Simulation summary

* MnCsI2Cl (space group P4/mmm, #123): r2SCAN+U+rVV10 mean Cs Bader volume 37.6 Å3, mean Mn Bader volume 12.9 Å3, mean I Bader volume 45.7 Å3, mean Cl Bader volume 31.4 Å3
* Au3MgCa3 (space group Cmcm, #63): r2SCAN meta-GGA (ρλ)_max (worst transport axis) 30.2 ×10⁻¹⁶ Ω m²
* Er4Ba3O9 (space group R32, #155): HSE06 hybrid DFT (remark: 4f levels left out) calculated band gap 4.76 eV
* NbBa2S4 (space group I4/mmm, #139): r2SCAN+rVV10 ΔHf -1.95 eV per atom
* YCsGeBr6 (space group P312, #149): r2SCAN+rVV10 electron effective mass 2.30 m_e
* Zn9Pt4Y11 (space group Cmmm, #65): r2SCAN meta-GGA partial DOS of Y 4d states at EF per eV and Y atom 0.93, partial DOS of Pt 5d states at EF per eV and Pt atom 0.14, partial DOS of Zn 3d states at EF per eV and Zn atom 0.011
* CrMn7O16 (space group P2/m, #10): r2SCAN+U per-atom electron population of the occupied Mn(3d) states 4.8, normalized first moment of the occupied Mn 3d projected density of states about the VBM -4.08 eV, per-atom electron population of the occupied Cr(3d) states 3.9, normalized first moment of the occupied Cr 3d projected density of states about the VBM -2.88 eV, per-atom electron population of the occupied O(2p) states 4.8, normalized first moment of the occupied O 2p projected density of states about the VBM -3.05 eV
* GaSnF4 (space group C2/m): HSE06 hybrid DFT calculated minimum vertical gap between the valence and conduction bands 4.67 eV, calculated fundamental gap including spin–orbit effects 4.46 eV, calculated minimum direct band gap with spin-orbit coupling 4.65 eV
* K2CaZr(C2O4)4·8H2O (space group I-4, #82): r2SCAN+rVV10 size of the Zr NMR quadrupolar coupling CQ 5.68 MHz, max. NQR freq. (Zr) 1.70 MHz
* AuNbTi (space group P4/nmm, #129): r2SCAN meta-GGA shear modulus 53.1 GPa, elastic modulus 143 GPa, Poisson's ratio σ 0.35, theoretical density 10.8 g/cm3, bulk modulus 159 GPa, universal anisotropy index A^U 0.17
* Zn4Cu4Ir (space group I4/mmm, #139): r2SCAN meta-GGA unscreened plasma frequency 5.80 eV, root mean square (RMS) electron velocity on the Fermi surface 6.95 ×10⁵ m/s, electrical resistivity times electron MFP 11.1 ×10⁻¹⁶ Ω m², smallest principal plasma frequency 5.10 eV, largest principal plasma frequency 7.00 eV, ρ × λ (best axis) 8.14 ×10⁻¹⁶ Ω m²
* Sn3In8 (space group C2/m, #12): r2SCAN meta-GGA perceptual lightness L* 94, a* value 0.00, CIELAB b* -1, CIELAB chroma C* 1
* glauberite Na2CaS2O8: r2SCAN meta-GGA Pugh's ductility index (B/G) 1.73, P-wave velocity VP 5.57 km/s, shear wave velocity 3.19 km/s, average speed of sound 3.54 km/s, characteristic Debye temperature Θ 453 K, theoretical minimum κL 1.2 W/(m K)
* SnCr3Na3O8 (space group R-3m, #166): r2SCAN+U shifted to the HSE06 gap direct absorption onset at α = 1 μm⁻¹ 5.02 eV, calculated absorption onset energy minus bandgap 0.31 eV, direct absorption onset at α = 10 μm⁻¹ 5.33 eV, direct contribution to the absorption coefficient at 589 nm 0.00 per μm, ideal solar conversion efficiency of a 0.5 micron thick PV cell without phonon-assisted absorption 0.0 %
* SrCa12Ag6 (space group Im-3): r2SCAN meta-GGA ΔHf -0.15 eV per atom
* Y2SnI2 (space group R-3m): r2SCAN+rVV10 E above hull 0.0 meV per atom, E_coh 4.33 eV per atom, theoretical density 5.22 g/cm3, heat of formation with spin-orbit effects included -1.311 eV per atom